Calculated properties

[r2SCAN+rVV10] BiInS3 (P321): volume = 25 Å^3/atom
[r2SCAN+rVV10] trigonal Y3O3ClF2 (P-3m1): volume = 15 Å^3/atom